First-principles data

r2SCAN with HSE06 band edges gives the TiSe–AlGaN2(0001) interface (remark: this method failed its lab check) an E_c − E_F at the interface of 0.78 eV and an E_F − E_v at the interface of 3.40 eV.

r2SCAN with hybrid band edges gives the 4H-SiC/Si0.9Ga0.1O1.42N0.35 interface (remark: a learned potential made the glass) a valence band offset E_v(semiconductor) − E_v(insulator) of 1.653 eV.

r2SCAN+rVV10 with HSE06 band edges gives the ZnSnP2(110) [I-42d]/AlInAs2(100) [P-4m2] [zincblende (110)] heterointerface (remark: not checked against measurements) a valence band offset E_v(film) − E_v(substrate) of -0.19 eV and a conduction band offset E_c(film) − E_c(substrate) of 0.13 eV.

r2SCAN+rVV10 with HSE06 band edges predicts that the SiO2(01-11) [P3_221]/Ca2SiO4(100) [Pnma] heterointerface has a valence band offset E_v(film) − E_v(substrate) of -1.66 eV and a conduction band offset E_c(film) − E_c(substrate) of 0.27 eV.

a dielectric-dependent hybrid + SOC predicts that a KNb0.5Sb0.5O3/BaZr0.25Ti0.75O3 heterostructure on a (001) KNb0.5Sb0.5O3 substrate has a valence band offset E_v(first layer) − E_v(second layer) of -0.263 eV, a calculated band gap of the first layer of 4.527 eV and a calculated band gap of the second layer of 3.464 eV.

a dielectric-dependent hybrid + SOC gives a Sr0.5Pb0.5SnO3/Sr0.5Pb0.5Zr0.75Ti0.25O3 heterostructure on a (001) KTaO3 substrate a valence band offset E_v(first layer) − E_v(second layer) of -0.267 eV, a calculated band gap of the first layer of 3.373 eV and a calculated band gap of the second layer of 3.562 eV.

r2SCAN gives the Sc5Si3–6H-SiC(0001) interface an interface energy of 1.39 J m⁻².

r2SCAN+rVV10 gives Pt3Sn(111) on AlF3(01−12) (rhombohedral trifluoride structure) (remark: this method failed a lab check: a work of adhesion's change between two substrates) a work of separation of 0.36 J m⁻², an adhesion work (no more than twice the surface energy of the metal) of 0.36 J m⁻² and a wetting angle of 142 °.

r2SCAN+rVV10 predicts that GaN(110) [F-43m] on top of CaB2O4(101) [Pbcn] has a work of separation of 1.56 J m⁻², a minimum distance across the interface d_min of 1.54 angstrom and an interface dipole Δ of 0.63 eV.

r2SCAN with HSE06 band edges predicts that the CoSi2–InGaAs2(001) interface (remark: this method failed a lab check: a barrier's change between two contacts on one III–V crystal; this method failed a lab check: a barrier's change between two nitrides or other such compounds on Si or Ge) has an E_c − E_F at the interface of 0.04 eV and an E_F − E_v at the interface of 0.48 eV.

r2SCAN predicts that the crystalline TaWN2/Al2O3 interface, with 4.5 O/nm² at the interface (remark: a learned potential made the glass) has a vacuum work function of the electrode cleaved from the insulator of 5.753 eV.

r2SCAN with hybrid band edges predicts that the InGaAs2/Zr0.7Mg0.3O1.7 interface (remark: a learned potential made the glass; this method failed its lab check) has a conduction band offset E_c(insulator) − E_c(semiconductor) of 2.48 eV and a valence band offset E_v(semiconductor) − E_v(insulator) of 2.719 eV.

r2SCAN+rVV10 predicts that K2PtS2(001) [Immm] on top of SiC(100) [F-43m] has a work of separation of 1.00 J m⁻² and a minimum distance across the interface d_min of 2.78 angstrom.

r2SCAN predicts that the crystalline HfNb/ZrO2 interface, with 7 O/nm² at the interface (remark: a learned potential made the glass) has a vacuum work function of the electrode cleaved from the insulator of 3.913 eV and an unrelaxed work of separation of 3.256 J m⁻².

r2SCAN gives the ZrNi2Si2–In2AsP(001) interface an interface energy of 0.27 J m⁻².

r2SCAN+rVV10 gives AuZn(110) [Pm-3m] on top of Cu2SnS3(010) [Cc] (remark: this method failed a lab check: work of separation) a work of separation of 1.27 J m⁻².